First-principles data

formula, system, theory, remark, "bond dissociation enthalpy, ΔH_298 [kJ/mol]"
gas-phase reaction AlCl2(dmae) → AlCl2 + dmae, dmae: 2-dimethylaminoethoxo, r2SCAN-D4//PBE0-D3(BJ), not checked against measurements, 546.9
gas-phase reaction CuCp(py) → CuCp + pyridine, py: pyridine, CCSD(T)//PBE0-D3(BJ), -, 176.4
gas-phase reaction NbF4Cl → NbF4 + Cl, -, ωB97M(2)//PBE0-D3(BJ), not checked against measurements, 354.0
the gas-phase reaction AsMe2(NHMe) → AsMe2 + NHMe, -, CCSD(T)//PBE0-D3(BJ), not checked against measurements, 264.1
the gas-phase reaction AlH2(SH) → AlH2 + SH, -, CCSD(T)//PBE0-D3(BJ), not checked against measurements, 402.2
gas-phase reaction MoPhF5 → MoF5 + Ph, -, r2SCAN-D4//PBE0-D3(BJ), not checked against measurements, 161.2
the gas-phase reaction Pd(dmae)2 → Pd(dmae) + dmae, dmae: 2-dimethylaminoethoxo, CCSD(T)//PBE0-D3(BJ), not checked against measurements, 443.7
gas-phase reaction AlMe2(NHiPr) → AlMe2 + NHiPr, -, ωB97M(2)//PBE0-D3(BJ), not checked against measurements, 436.4